Calculated properties

LAK on r²SCAN geometries run on amorphous In-Ga-Zn oxide (In:Ga:Zn = 2:3:1), O atom (bonded to 3 In and 1 Ga; 3.65 Å from the defect) at interstitial H (charge -1; as a hydroxyl; nearest metals Ga at 2.3 Å, Ga at 2.3 Å, Ga at 2.7 Å, In at 2.8 Å and In at 2.9 Å) (remark: such values missed their lab check; a learned potential made the glass; metals trap two of the electrons, and in HSE06 such forms are almost never as stable as charge +1) finished: ¹⁷O NMR quadrupolar coupling parameter C_Q = 2.25 MHz
DFT (r2SCAN) run on amorphous oxide of Ga and Zn in the atomic ratio 5:1, O atom (bonded to 3 Ga; 3.60 Å from the defect) at an O vacancy (charge 0; the missing O was bonded to 3 Ga and 1 Zn; nearest metals Ga at 1.6 Å, Ga at 1.8 Å, Ga at 2.1 Å, Zn at 2.7 Å and Ga at 3.5 Å) (remark: such values missed their lab check; a learned potential made the glass) finished: ¹⁷O NMR quadrupolar coupling parameter C_Q = 5.76 MHz, electric-field-gradient (EFG) asymmetry η = 0.00
r²SCAN with semicore states run on amorphous oxide with a metal composition of In:Ga:Zn = 10:1:1, O atom (bonded to 2 In and 1 Ga at 1.89 to 2.19 Å), defect-free, melt-quenched sample 5 (remark: such values missed their lab check; a learned potential made the glass) finished: ¹⁷O NMR quadrupolar coupling parameter C_Q = 4.95 MHz
LAK on r²SCAN geometries run on amorphous oxide of In and Zn in the atomic ratio 1:2, O atom (bonded to 2 In and 2 Zn at 1.87 to 2.17 Å), defect-free, melt-quenched sample 4 (remark: such values missed their lab check; a learned potential made the glass) finished: ¹⁷O NMR quadrupolar coupling parameter C_Q = 1.01 MHz
LAK on r²SCAN geometries run on amorphous oxide of In and Ga in the atomic ratio 2:1, O atom (bonded to 2 In and 1 Ga; to 3 In without the defect; 2.40 Å from the defect) at interstitial H (charge -1; as H on metal; nearest metals In at 1.8 Å, In at 2.0 Å, Ga at 2.7 Å, In at 3.5 Å and In at 3.6 Å) (remark: such values missed their lab check; a learned potential made the glass; usually not the lowest form at this charge; includes a lasting rearrangement of the glass) finished: ¹⁷O NMR quadrupolar coupling parameter C_Q = 5.44 MHz
r²SCAN with semicore states run on In2O3 in the amorphous phase, O atom (bonded to 4 In at 2.09 to 2.25 Å), defect-free, melt-quenched sample 5 (remark: such values missed their lab check; a learned potential made the glass) finished: ¹⁷O NMR quadrupolar coupling parameter C_Q = 3.15 MHz
LAK on r²SCAN geometries run on amorphous oxide of Ga and Zn in the atomic ratio 1:2, O atom (bonded to 4 Zn; 3.11 Å from the defect) at an O vacancy holding one H (charge +1; as H on metal; the missing O was bonded to 4 Zn; nearest metals Zn at 1.7 Å, Zn at 2.0 Å, Zn at 2.2 Å, Zn at 2.7 Å and Zn at 3.2 Å) (remark: such values missed their lab check; a learned potential made the glass) finished: ¹⁷O NMR quadrupolar coupling parameter C_Q = -2.15 MHz
DFT (r2SCAN) run on amorphous Ga-Zn oxide (Ga:Zn = 1:1), O atom (bonded to 2 Ga and 2 Zn; 2.88 Å from the defect) at an O vacancy (charge 0; the missing O was bonded to 2 Ga and 1 Zn; nearest metals Ga at 1.5 Å, Ga at 1.7 Å, Zn at 2.5 Å, Ga at 3.5 Å and Ga at 3.8 Å) (remark: such values missed their lab check; a learned potential made the glass) finished: ¹⁷O NMR quadrupolar coupling parameter C_Q = 2.60 MHz, electric-field-gradient (EFG) asymmetry η = 0.49